Simulation summary

- baddeleyite (ZrO₂), defect pair of a La dopant on a Zr site and a Ge dopant on a Zr site (LaZr–GeZr), charge -1, atom: O with 3 Zr at 2.03 to 2.10 Å, 3.0 Å from the defect: r2SCAN ground-state q_Bader(O) -1.29 e, O Bader charge variation ΔQ with respect to the perfect lattice 0.07 e
- tetragonal SrTiO3 in I4/mcm, Pd on Ti's site, charge 0: r2SCAN average Bader charge of 6 O atoms 2.0 Å from the defect center -1.17 e, average Bader charge of 8 Sr atoms 3.4 Å from the defect center 1.63 e, net atomic charge from Bader analysis for one Ti atom 3.9 Å from the center of the defect 2.29 e, net atomic charge from Bader analysis for one O atom 4.5 Å from the center of the defect -1.30 e
- clean monoclinic HfO₂(1̄11) surface, surface O atom (bonded to 2 Hf, and to Nb of the adsorbate; 0.2 Å above the adsorbate-free surface's top heavy atom) beside reacted NbCl5 (split into Cl4Nb (on Hf and O) and Cl (on Hf)), at a coverage of 0.76/nm²: r²SCAN on r²SCAN+rVV10 geometries (remark: other products may be lower) ground-state partial charge on O from Bader analysis -1.09 e, Q_Bader of O (final state, incl. core-hole charge) -0.72 e
- HfZrO₄ in No. 7, defect pair of an Y dopant on a Hf site and an Al dopant on a Zr site (YHf–AlZr), -2 charge state, polar o-phase, Hf and Zr ordered on alternate (001) planes: r2SCAN net atomic charge from Bader analysis for one O atom 3.9 Å from the center of the defect -1.34 e, net atomic charge from Bader analysis for one O atom 4.1 Å from the center of the defect -1.36 e, net atomic charge from Bader analysis for one Hf atom 4.6 Å from the center of the defect 2.64 e, net atomic charge from Bader analysis for one Zr atom 4.6 Å from the center of the defect 2.66 e